r2SCAN+rVV10 run on OH-terminated amorphous SiO₂ (4.1 OH nm⁻²), reaction O-H* + TaCl5 → O-TaCl4* + HCl at a full inhibitor layer of (dimethylamino)trimethylsilane (bound by SiMe3(NMe2) + H* → SiC3H9* + C2H7N; 2.8 per nm²), less one molecule per cell,, cell footprint 1.45 nm² (remark: one patch of a glass that a learned potential made; the slab has a lower form) finished: net Bader charge of the reacting O atom at the TS = -1.44 e, net Bader charge of the reacting H atom at the TS = 0.53 e, net Bader charge of the reacting Ta atom at the TS = 2.69 e, net Bader charge of the reacting Cl atom at the TS = -0.51 e